Calculated properties

| compound | symmetry | system | theory | remark | result |
|---|---|---|---|---|---|
| amorphous GaZnO_x (Ga/Zn = 1/5) | - | Zn atom (bonded to 4 O; 3.72 Å from the defect) (the higher in coupling of 2 such) at an O vacancy holding two H (charge +2; as one H on metal and a hydroxyl; the missing O was bonded to 2 Ga and 1 Zn; nearest metals Ga at 1.4 Å, Zn at 1.9 Å, Ga at 2.3 Å, Zn at 3.6 Å and Zn at 3.6 Å) | r²SCAN | such values missed their lab check; a learned potential made the glass; includes a lasting rearrangement of the glass; the sign means little, as η is near 1 | quadrupole coupling C_Q of ⁶⁷Zn -15.8 MHz; field-gradient asymmetry η 0.91 |
| gas-phase dissociative ionization e⁻ + AlCpH → AlH + Cp⁺ + 2 e⁻ | - | - | PBE0-D3(BJ)//ωB97X-D3(BJ) | not checked against measurements | thermochemical threshold energy at 0 K 10.54 eV |
| InGaZnO<sub>4</sub> in the amorphous phase | - | In atom (bonded to 5 O and 1 H; to 6 O without the defect; 1.97 Å from the defect) at an O vacancy holding one H (charge +1; as H on metal; the missing O was bonded to 1 In and 2 Ga; nearest metals Ga at 1.9 Å, Ga at 2.1 Å, In at 2.3 Å, Zn at 2.8 Å and Zn at 3.1 Å) | HSE06 on r2SCAN geometries | such values missed their lab check, which had only other elements; a learned potential made the glass; includes a lasting rearrangement of the glass | quadrupole coupling C_Q of ¹¹⁵In -95 MHz |
| hydrogen interstitial close to the amorphous HfO<sub>2</sub>/amorphous InGaZnO<sub>4</sub> interface | - | 5.8 Å from interface 2 in a-InGaZnO<sub>4</sub>, bonded to 1 O for q = +1 and to 1 O for q = -1 | HISS | one site in one model; one charge is only metastable; the glass itself may hold the carrier; the H stays a proton, with its electrons on the stack's own atoms; the same calculation in HSE06 missed its lab check | transition level above valence band of amorphous InGaZnO4 (+1/-1) 3.98 eV |
| clean RuAl(110) slab | - | surface Ru atom (bonded to 6 Al and 4 Ru, and to Si and Cl of the adsorbate; 0.2 Å above the adsorbate-free surface's top heavy atom) beside reacted SiMe3Cl (split into C2H6Si (on Ru), CH3 (on Ru) and Cl (on Al and Ru)), adsorbed at a surface density of 1.00 × 10¹⁴ per cm² | PBEsol ΔSCF on r2SCAN+rVV10 geometries | its lab check passed, but had no case like this; other products may be lower | core-level Ru 3d5/2 binding-energy shift (relative to the substrate's own line) 0.26 eV |
| H-terminated Si<sub>0.5</sub>Ge<sub>0.5</sub>(100)-(2×1) with one H per dimer atom | - | etch step (*Ge)2(*GeH)SiH + H2O(g) → (*Ge)(*GeH)SiH(OH) + *GeH (H2O breaking the Si-Ge back bond), cleavage of the 2.39 Å bond of the Si initially coordinated by H at 1.49 Å and Ge at 2.38, 2.39 and 2.45 Å, cell area 1.22 nm² | r2SCAN+rVV10 | one random arrangement of the alloy | change in the cell's outward dipole (at the transition state, from the surface before the step) 0.27 e Å; Hirshfeld charge of the reacting Ge atom (at the transition state) -0.08 e; Hirshfeld charge of the reacting Si atom (at the transition state) 0.18 e; Hirshfeld charge of the reacting O atom (at the transition state) -0.14 e; Hirshfeld charge of the reacting H atom (at the transition state) 0.08 e; change in the cell's outward dipole (with the products adsorbed, from the surface before the step) 0.16 e Å |
| cleavage of the Si–C bond in Si(OH)<sub>3</sub>-CH<sub>2</sub>Si(OH)<sub>3</sub> (model cluster for SiC or SiCO) by aqueous OH⁻ | - | associative attack at 1 molar etchant, with 3 more water molecules included explicitly | ωB97M-V/SMD//B3LYP-D4 | this method missed its lab check; the change with temperature is unreliable | Gibbs energy barrier at 80 °C (largest rise from the reactants or any minimum reached first) 100.3 kJ/mol; log10 of the Eyring rate per bond in s⁻¹ (80 °C, 1 mol/L of etchant) -2.0 |
| 4H-SiC | P63mc | Mn on Si's site, 4H polytype, charge -1, spin 2, on the quasi-cubic site of Si, about Cs symmetry, nucleus: Si with 4 C at 1.83 to 1.90 Å, 3.09 Å from the atom with the most spin, mean of 2 alike, the lower in isotropic coupling's size of 2 such | HSE | the isotropic part lacks core polarization | isotropic ²⁹Si hyperfine coupling a -5.83 MHz; axial ²⁹Si hyperfine coupling b (A∥ = a + 2b) -0.56 MHz |
| amorphous GaZnO_x (Ga/Zn = 5/1) | - | Ga atom (neighbours O at 1.83, 1.86 and 1.88 Å; H at 1.57 Å; nearest metal Zn at 2.96 Å; 1.57 Å from the defect) at an O vacancy holding two H (charge +2; as one H on metal and a hydroxyl; the missing O was bonded to 2 Ga and 2 Zn; nearest metals Ga at 1.8 Å, Zn at 2.2 Å, Ga at 2.3 Å, Zn at 2.5 Å and Ga at 3.2 Å) | r2SCAN ΔSCF | not checked against measurements; a learned potential made the glass; without the cell's charged background, about 0.2 eV higher per unit of positive charge | core-level Ga 2p binding-energy shift (relative to its element's mean in the defect-free film) 0.05 eV |
| the aqueous cleavage of the Ta-N bond of TaO(OH)2-NHTaO(OH)2 (a cluster model of the oxidised surface of a nitride of Ta) by HF with H3O⁺ | - | 3 further explicit waters, etchant at 1 mol/L, its parts already together, a path on which the metal first binds the new group | r2SCAN-D4/SMD//B3LYP-D4 | this method missed its lab check; the metal has fewer neighbors than in many solids, so may react far more easily than its film; the metal may hold too few waters; ωB97M-V's barriers on metals are below measured ones; forms with a further bridge, which can be much lower, were left out | Gibbs energy barrier at 25 °C (largest rise from the reactants or any minimum reached first) 51.3 kJ/mol; log10 of the Eyring rate per bond in s⁻¹ (25 °C, 1 mol/L of preassociated etchant) 3.8 |
| splitting of a free HNO molecule into neutral NO and H fragments | - | - | CCSD(T)//ωB97X-D3(BJ) | not checked against measurements | bond dissociation energy at 0 K 2.00 eV |
| unsupported (110) nanosheet comprising 6 cationic layers of t-ZrO<sub>2</sub> (P42/nmc) | - | Miller indices referred to a 3.6 × 3.6 × 5.2 Å cell, 4 H<sub>2</sub>O adsorbed per 26 Å² surface cell on each side | r2SCAN+rVV10 | not checked against measurements | energy relative to the bulk monoclinic (P21/c) phase and free H2O at 0 K -254.2 meV per cation; energy of the crystal that it was cut from relative to the bulk monoclinic (P21/c) phase 60.9 meV per cation |
| amorphous In-Ga-Zn-O (In:Ga:Zn = 4:2:3) | - | Ga atom (bonded to 4 O; 3.99 Å from the defect) at interstitial H (charge +1; as a hydroxyl; nearest metals Zn at 2.4 Å, In at 2.5 Å, Zn at 2.6 Å, In at 2.7 Å and Ga at 3.0 Å) | HSE06 on r2SCAN geometries | such values missed their lab check; a learned potential made the glass; the sign means little, as η is near 1 | quadrupole coupling C_Q of ⁷¹Ga 5.9 MHz |
| cyclo[C(CCH)CHCHCHCHCH]_ad + O_ad → cyclo[C(CCH)CCHCHCHCH]_ad + OH_ad on the (110) surface of Mo | - | - | harmonic transition-state theory on optB88-vdW//rev-vdW-DF2 | the same calculation in rev-vdW-DF2 missed its lab check on barriers | log10 of the forward rate constant in s⁻¹ (200 °C, per site at unit coverages) -5.3; log10 of the forward rate constant in s⁻¹ (300 °C, per site at unit coverages) -2.1; log10 of the forward rate constant in s⁻¹ (400 °C, per site at unit coverages) 0.1; log10 of the backward rate constant in s⁻¹ (300 °C, per site at unit coverages) 9.0 |
| Ga<sub>2</sub>O<sub>3</sub> in the amorphous phase | - | Ga atom (neighbours O at 1.93, 1.94, 1.98, 2.03 and 2.12 Å; nearest metal Ga at 2.99 Å; 4.5 Å from the defect) at an O vacancy (charge +1; the missing O was bonded to 3 Ga; nearest metals Ga at 1.7 Å, Ga at 1.9 Å, Ga at 2.1 Å, Ga at 3.0 Å and Ga at 3.5 Å) | HSE06 on r2SCAN geometries | not checked against measurements; a learned potential made the glass; this method's Ga and In couplings were 30 to 70% too small in two measured radicals; the isotropic part lacks core polarization; this form is never the stable one in HSE06 | isotropic ⁶⁹Ga hyperfine coupling 81.0 MHz; principal ⁶⁹Ga hyperfine value (smallest in size) 77.0 MHz; principal ⁶⁹Ga hyperfine value (middle in size) 77.0 MHz; principal ⁶⁹Ga hyperfine value (largest in size) 89.0 MHz |
| W | Im-3m | I on a lattice site | LAK + defect scattering theory | spin-orbit coupling would change it | residual resistivity in the dilute limit 10.6 μΩ cm per at.% |
| gas-phase dissociative electron attachment e⁻ + Ti(NH2)3(NMe2) → Ti(NH2)2(NMe2)⁻ + NH2 | - | - | r2SCAN-D4//ωB97X-D3(BJ) | not checked against measurements; a ground state's spin is unsure | thermochemical threshold energy at 0 K 3.79 eV |
| Y<sub>2</sub>Ni<sub>2</sub>In | Cmmm | r2SCAN-relaxed structure, c < a < b | r2SCAN with spin–orbit coupling | - | ballistic conductance per area (across the (111) plane) 0.619 ×10¹⁵ S/m² |
| gas-phase reaction e + VO(NH<sub>2</sub>)<sub>2</sub> → NH<sub>2</sub>⁺ + VO(NH<sub>2</sub>) + 2e | - | - | PBE0-D3(BJ)//ωB97X-D3(BJ) | not checked against measurements | thermochemical threshold energy at 0 K 15.08 eV |
| a-Si<sub>3</sub>N<sub>4</sub> slab terminated by NH<sub>2</sub> (4.3 nm⁻²) and NH (4.3 nm⁻²) | - | reaction [CHO2]* + Ru(EtCp)2 → EtCp* + [CHO2]Ru(EtCp) (Ru(EtCp)2 = bis(ethylcyclopentadienyl)ruthenium) at a full inhibitor layer of HCOOH (bound by HCOOH + NH2* → CHO2* + NH3; 4.3 per nm²), less one molecule per cell,, surface cell area 1.16 nm² | optB88-vdW//r2SCAN+rVV10 | not checked against measurements; a higher saddle may lie on the way; crowded by its periodic images; from a constrained structure, not a true saddle; its edge-sharing tetrahedra may be unusually reactive; one patch of a glass that a learned potential made; the slab has a lower form | activation barrier (from the adsorbed state) 4.16 eV |
| the gas-phase dissociation Mo(MeCp)2⁺ → Mo(MeCp) + MeCp⁺ | - | - | ωB97M-V//ωB97X-D3(BJ) | not checked against measurements; a ground state's spin is unsure | dissociation energy at 0 K 7.79 eV |
| the gas-phase dissociation InCl2(OPh)⁻ → InCl2⁻ + OPh | - | - | ωB97M-V//ωB97X-D3(BJ) | not checked against measurements | dissociation energy at 0 K 1.40 eV |
| In3AlAs4 | P-43m | W on Al's site, an ordered alloy | r2SCAN+rVV10 with HSE06 band edges | a charge may not be stable; a further charge may be stable | highest stable charge 2 e |
| WSSe-on-MoSe<sub>2</sub> bilayer in metal-over-metal AbA CbC stacking (Se-W-S, Se facing MoSe<sub>2</sub>) | - | atomic planes listed from the bottom, A/B/C for anions, layers strained to share one in-plane unit cell | HSE06-D3(BJ) on r2SCAN+rVV10 geometries | not checked against measurements | electrostatic potential step (vacuum above minus below) -705.1 mV |